Simulation summary

formula  space group  functional  result
δ′-dititanium nitride  -  r²SCAN  imaginary dielectric function ε2 (interband only) at 3 eV 12; imaginary dielectric function ε2 (interband only) at 5 eV 9.2
Na2TlCrBr6  R3  HSE06  calculated band gap 2.42 eV
Ti5B2Te  I4/mcm  r²SCAN  principal EFG component Vzz at the B site 0.48 ×10²¹ V/m²; asymmetry parameter of the electric field gradient at B 0.04; absolute value of the nuclear quadrupole coupling constant of boron 0.471 MHz; highest B NQR frequency 0.236 MHz; principal EFG component Vzz at the Te site 10.8 ×10²¹ V/m²; asymmetry parameter of the electric field gradient at Te 0.00
C6H8CaN2O8S2  P-1  r²SCAN+rVV10  me* (DOS) 4.3 m₀; effective density of states in the conduction band at 300 K 2.3e+20 per cm³; energy separation between the two lowest conduction bands 0.16 eV; hole mass 20 m₀; m*_DOS,h 16 m₀; 300 K effective density of valence-band states NV 1.6e+21 per cm³
Tl3Mn2ZrSe6 (thallium manganese zirconium selenide)  C2/m  r²SCAN+rVV10  principal EFG component Vzz at the Mn site -0.14 ×10²¹ V/m²; asymmetry parameter of the electric field gradient at Mn 0.91; absolute value of the nuclear quadrupole coupling constant of manganese 1.14 MHz; highest Mn NQR frequency 0.306 MHz; principal EFG component Vzz at the Zr site 0.90 ×10²¹ V/m²; asymmetry parameter of the electric field gradient at Zr 0.49
CrVMoO6 (chromium vanadium molybdenum oxide)  P4_2nm  r²SCAN+U  convex hull distance ΔE_hull 0.0 meV atom⁻¹; density 5.27 g/cm3
LaRh2O5  Pnma  r²SCAN  calculated band gap 0.00 eV
intermetallic HoMgIn  P-62m  r²SCAN  ħω_p (intraband, unscreened) 1.86 eV; minimum Drude plasma frequency over polarization directions 1.52 eV; lowest plasmon frequency 12.30 eV; −ε1/ε2 at 633 nm 0.19; αs (opaque sample) 40 %; T_lum (film thickness 10 nm) 19 %
Ba4BiSn3O12  Im-3m  r²SCAN  bandgap calculated with spin–orbit coupling (SOC) 0.00 eV
intermetallic Pd3CuAg2  P-3m1  r²SCAN  optical reflectivity R at 450 nm 56 %; optical reflectivity R at 550 nm 59 %; optical reflectivity R at 633 nm 61 %; optical reflectivity R at 650 nm 62 %
Ta2As (tantalum arsenide)  Pnnm  r²SCAN  volume per atom 17.0 A^3/atom
intermetallic Zr2IrGa3  Cm  r²SCAN  ρλ product along the least favorable axis 23.0 ×10⁻¹⁶ Ω m²
Cs2EuI2Cl2  I4/mmm  r²SCAN+rVV10  average Bader volume of Cs 40.8 Å^3; average Bader volume of Eu 20.1 Å^3; average Bader volume of I 60.5 Å^3; average Bader volume of Cl 34.0 Å^3
strontium hafnate  R-3  r²SCAN  incompressibility 128 GPa
SrPb2SnCl8 (strontium lead tin chloride)  Pmmm  r²SCAN+rVV10  ΔE(VB1–VB2) 0.37 eV
Ba2GdCl7 (barium gadolinium chloride)  P2_1/c  r²SCAN+rVV10  ratio of bulk to shear moduli (K/G) 2.26; longitudinal speed of sound 3.75 km s⁻¹; transverse wave speed cT 1.98 km s⁻¹; average sound velocity 2.22 km s⁻¹; T_Debye 218 K; amorphous limit of the lattice thermal conductivity 0.47 W m-1 K-1
intermetallic ZrCo6Ga6  Immm  r²SCAN  max. atomic-sphere spin moment ms 1.71 Bohr magnetons; E(best non-AM order) − E(best AM order) -105 meV per magnetic atom
Mg4Co7P6 (magnesium cobalt phosphide)  Im-3m  r²SCAN  elastic stiffness constant C11 307 GPa; elastic stiffness constant C12 91.1 GPa; elastic stiffness constant C44 120 GPa
intermetallic Sr2Pd2Ag3  C2/m  r²SCAN  principal EFG component Vzz at the Sr site 2.62 ×10²¹ V/m²; asymmetry parameter of the electric field gradient at Sr 0.83; absolute value of the nuclear quadrupole coupling constant of strontium 19.3 MHz; highest Sr NQR frequency 3.03 MHz; principal EFG component Vzz at the Pd site -10.3 ×10²¹ V/m²; asymmetry parameter of the electric field gradient at Pd 0.76
intermetallic La2RhCu2  C2/m  r²SCAN  L* (CIELAB colour) 77; a* 0.00; color parameter b* 4; metric chroma C*ab 4
ScZr2InN  P4/mmm  r²SCAN  average Bader volume of Sc 11.6 Å^3; average Bader volume of Zr 16.8 Å^3; average Bader volume of In 31.9 Å^3; average Bader volume of N 13.2 Å^3
RbCu2(SO4)2(OH)·H2O  Cm  HSE06  largest unsigned sphere-projected magnetic moment among copper sites 0.78 Bohr magnetons
MgFeInO4 (magnesium iron indium oxide)  Imma  r²SCAN+U  principal EFG component Vzz at the In site -2.28 ×10²¹ V/m²; asymmetry parameter of the electric field gradient at In 0.33; absolute value of the nuclear quadrupole coupling constant of indium 42.7 MHz; highest In NQR frequency 7.05 MHz
ScFeSi2  Pbam  r²SCAN  magnetic moment per atom 0.00 μB per atom